At the MS0 level, WNi2Cu (P4/mmm) shows a calculated band gap of 0.0 eV.
At the HSE06 level, the (110) surface of Ru3GeSi2 (P4/mmm) (4.2 Å film) shows a calculated band gap of 0.0 eV.
At the WC level, a (001)-oriented NiPd surface (C2/m) (8.6 Å thick) shows a calculated band gap of 0.0 eV.
According to HISS, a slab cut parallel to the (001) plane of Au4Cu2Zn3 (roughly 12 angstroms thick, using the ordered phase's crystallographic axes, outermost gold atoms replaced by palladium) has a calculated band gap of 0.0 eV.